Simulation summary

r2SCAN+rVV10 predicts that C16H6F10N2 in P-1, no. 2 has an electron density of states mass of 11 m_e, an effective density of conduction states at 300 K of 8.8e+20 per cm³, a distance to the next conduction band of 1.05 eV, a hole mass of 2.7 m_e, a hole density of states mass of 2.7 m_e and an effective density of valence states at 300 K of 1.1e+20 per cm³.
r²SCAN predicts that Sn2Mg4Ba in P42/mnm, no. 136 has a mean Bader charge (Ba) of 1.22 e, a mean Bader charge (Mg) of 1.10 e and a mean Bader charge (Sn) of -2.81 e.